{"compound": "amorphous In-Zn oxide (In:Zn = 1:2)", "system": "Zn atom (bonded to 4 O; 2.66 Å from the defect) at an O vacancy holding two H (charge 0; as two H on metals; the missing O was bonded to 1 In and 3 Zn; nearest metals Zn at 1.9 Å, Zn at 2.0 Å, In at 2.1 Å, Zn at 2.7 Å and Zn at 2.9 Å)", "method": "LAK on r2SCAN geometries", "remark": "such values missed their lab check; a learned potential made the glass; the sign means little, as η is near 1", "quadrupole coupling C_Q of ⁶⁷Zn [MHz]": -33.2}